DFT results

compound	system	method	remark	result
aminated monoclinic HfO2(001), with 3.8 bridging NH2 and 3.8 bridging OH per nm²	band of the antisymmetric N-H stretch of NH2 bonded to two Hf (3 modes per cell) at the reacting site before the step N-H* + HfCl4 → N-HfCl3* + HCl, 1.1 nm² cell	DFT (PBEsol)	-	bond length averaged over the stretching bonds 1.024 Å
amorphous In-Ga-Zn-O (In:Ga:Zn = 3:1:1)	Ga atom (bonded to 4 O at 1.79 to 1.87 Å), undefected host, quenched structure no. 8	HSE06 on r2SCAN geometries	such values missed their lab check; a learned potential made the glass	nuclear quadrupole coupling constant C_Q of ⁷¹Ga 13.3 MHz
atomic N adsorbed on GaN(10-10), with one NH2 on each top Ga and one H on each top N	coverage 1.01 per nm², reacted: N2H2 (with NH2 from the surface, on Ga)	HSE06-D3//r2SCAN+rVV10	not checked against measurements; other products may be lower	reactive adsorption energy E$_{ads}$ vs. gas-phase adsorbate (more negative = stronger binding) -2.69 eV
initially bare Al(100), then modified (added O: 6.3 per nm²)	recoil ejection of O from the surface, kick along the outward normal to the O atom, which has 3 O-Al bonds to the surface and is outermost, 1.27 nm² cell at 0 K	r2SCAN molecular dynamics	this method missed its lab check on differences between elements' cohesive energies	E$_{th}$ for recoil ejection 10.6 eV; recoil-threshold to frozen-atom-removal energy ratio 1.21